CuP2 (P2_1/c), H_i defect; the study of a defect (r2SCAN+rVV10, against HSE06's band edges); defect's formation energy in mid-gap, under the growth that favours it: 2.06 eV